Computed values

According to HSE06, the (10-10) surface of Ga3As2Sb (space group P31m) (6.2 Å film) has an electron affinity of 4.30 eV.